reduced-density amorphous InGaZnO4 (ρ = 5.53 g cm⁻³), In atom (neighbours O at 2.10, 2.11, 2.11, 2.19 and 2.21 Å; nearest metal Ga at 3.12 Å; 5.01 Å from the defect) at an O vacancy (charge +1; the missing O was bonded to 3 In and 1 Ga; nearest metals In at 1.7 Å, Ga at 2.0 Å, In at 2.5 Å, In at 2.5 Å and Zn at 3.3 Å) by r2SCAN (remark: a learned potential made the glass; this form is never the stable one in HSE06) => local s spin magnetization inside the PAW sphere 0.005 electrons, p spin population ρ_p inside the atom's PAW sphere 0.002 electrons, atomic d spin population ρ_d within the PAW radius 0.001 electrons